According to PBEsol, Ca2SnTe3 [No. 71] (uniaxial strain ∥ [010]: -2%) (remark: doubtful) has a total (electronic + ionic) dielectric constant of 34.3. At the r2SCAN level, Cs4Na2Li2Te3Se [No. 42] shows a total (electronic + ionic) dielectric constant of 10.2.